DFT results

| Compound | Space group | Functional | Average DOS within approximately ±0.2 eV of the Fermi level [states/eV per atom] | Arithmetic mean of the Voigt and Reuss shear moduli [GPa] | Aggregate Young's modulus Y (VRH) [GPa] | Elastic modulus C11 [GPa] | Elastic modulus C12 [GPa] | Elastic modulus C44 [GPa] |
|---|---|---|---|---|---|---|---|---|
| antiperovskite La3InO | Pm-3m | DFT-r2SCAN | 0.581 | 40.19 | 101.3 | 128.1 | 41.55 | 38.26 |